amorphous InGaZnO4 of low density (4.75 g/cm³), In atom (bonded to 5 O; 3.79 Å from the defect) at interstitial H (charge -1; as H on metal; nearest metals Ga at 1.6 Å, In at 2.6 Å, Zn at 2.7 Å, In at 3.4 Å and Ga at 3.6 Å) by r2SCAN (remark: such values missed their lab check, which had only other elements; a learned potential made the glass; usually not the lowest form at this charge) -> quadrupole coupling C_Q of ¹¹⁵In 320 MHz, field-gradient asymmetry η 0.71